According to r²SCAN, Ti2CO (P4/mmm) has a surface energy γ of the lowest-energy face in its most stable termination of 1.37 J/m² and a work function Φ for the most stable facet and termination of 3.19 eV.

At the r²SCAN+rVV10 level, barium lanthanum antimonide (Ba2La2Sb3) (No. 199) shows a surface energy γ of the lowest-energy face in its most stable termination of 0.58 J/m² and a work function Φ for the most stable facet and termination of 2.19 eV.

According to r²SCAN, MgN2OTi2 (No. 139) has a surface energy γ of the lowest-energy face in its most stable termination of 1.11 J/m² and a work function Φ for the most stable facet and termination of 1.54 eV.

According to r²SCAN, barium indium niobium oxide (Ba5In2NbO10) (No. 123) has a surface energy γ of the lowest-energy face in its most stable termination of 0.63 J/m².

At the r²SCAN level, Ca9ReO9 (P4/nmm) shows a surface energy γ of the lowest-energy face in its most stable termination of 0.77 J/m² and a work function Φ for the most stable facet and termination of 0.98 eV.

At the r²SCAN level, barium ruthenium iridium boride (BaRuIrB2) (No. 15) shows a surface energy γ of the lowest-energy face in its most stable termination of 0.49 J/m² and a work function Φ for the most stable facet and termination of 1.85 eV.

According to r²SCAN, C4Hf18N17Sr (No. 12) has a surface energy γ of the lowest-energy face in its most stable termination of 0.74 J/m².

According to r²SCAN, the Ni-Zn-Sn compound Ni4Zn3Sn (No. 12) has a surface energy γ of the lowest-energy face in its most stable termination of 0.81 J/m².

At the r²SCAN level, yttrium iridium germanide (Y2IrGe2) (No. 12) (element: Ir) shows a surface energy γ of the lowest-energy face in its most stable termination of 1.01 J/m², a work function Φ for the most stable facet and termination of 2.80 eV and an Ir fraction of the lowest-energy surface in top view of 16 %.

At the r²SCAN level, Al4B32BaGe2W30 (No. 65) shows a surface energy γ of the lowest-energy face in its most stable termination of 0.61 J/m² and a work function Φ for the most stable facet and termination of 1.45 eV.

At the r²SCAN level, hafnium niobium carbide (HfNbC2) (No. 123) shows a surface energy γ of the lowest-energy face in its most stable termination of 1.62 J/m² and a work function Φ for the most stable facet and termination of 3.52 eV.

According to r²SCAN, the Sc-Co-Ru compound Sc4CoRu3 (No. 139) has a surface energy γ of the lowest-energy face in its most stable termination of 1.21 J/m² and a work function Φ for the most stable facet and termination of 2.87 eV.

According to r²SCAN+rVV10, La2RbSb2Te2Th (No. 166) has a surface energy γ of the lowest-energy face in its most stable termination of 0.49 J/m².

At the r²SCAN level, tungsten cobalt silicide (W4CoSi) (No. 124) (element: Si) shows a surface energy γ of the lowest-energy face in its most stable termination of 2.09 J/m², a work function Φ for the most stable facet and termination of 4.29 eV and a Si fraction of the lowest-energy surface in top view of 53 %.

At the r²SCAN level, CsTh6Al7Ge2Si9 (P-6m2) shows a surface energy γ of the lowest-energy face in its most stable termination of 0.36 J/m² and a work function Φ for the most stable facet and termination of 1.19 eV.

According to r²SCAN, the W-Fe-Al compound W8Fe2Al (No. 65) has a surface energy γ of the lowest-energy face in its most stable termination of 1.79 J/m², a work function Φ for the most stable facet and termination of 4.43 eV and an Al fraction of the lowest-energy surface in top view of 54 %.

According to r²SCAN, the La-Co-Ga compound La5CoGa2 (No. 55) has a surface energy γ of the lowest-energy face in its most stable termination of 0.67 J/m² and a work function Φ for the most stable facet and termination of 2.76 eV.

At the r²SCAN level, Cs2Sc6Se9 (P-31m) shows a surface energy γ of the lowest-energy face in its most stable termination of 0.24 J/m².

According to r²SCAN+rVV10, bismuth indium sulfide (BiInS2) (No. 11) has a surface energy γ of the lowest-energy face in its most stable termination of 0.38 J/m² and a work function Φ for the most stable facet and termination of 4.69 eV.

According to r²SCAN, La5PdTe4 (I4/m) has a surface energy γ of the lowest-energy face in its most stable termination of 0.49 J/m² and a work function Φ for the most stable facet and termination of 2.97 eV.

According to r²SCAN, C3NSc8 (No. 166) has a surface energy γ of the lowest-energy face in its most stable termination of 1.31 J/m² and a work function Φ for the most stable facet and termination of 4.29 eV.

At the GGA-PBEsol level, lanthanum thorium vanadium nitride (La2ThV2N6) (No. 139) shows a surface energy γ of the lowest-energy face in its most stable termination of 0.96 J/m² and a work function Φ for the most stable facet and termination of 1.83 eV.

According to r²SCAN, the K-Na-Pt-Cu compound KNa4Pt7Cu3 (No. 12) has a surface energy γ of the lowest-energy face in its most stable termination of 0.34 J/m².

According to r²SCAN+rVV10, cesium carbide (Cs3C8) (No. 166) has a surface energy γ of the lowest-energy face in its most stable termination of 0.14 J/m².